compound, symmetry, system, method, calculated lowest direct band-gap energy E_dir [eV], experiment
Na2Zn2O3, P2_1/c, -1.2% isotropic strain within the (100) plane, PBEsol+D3(BJ), 1.100, -
t-hafnium(IV) oxide, -, -, GW (G₀W₀@LDA), 6.590, HfO2 (phase not stated): smallest direct gap = 5.9 eV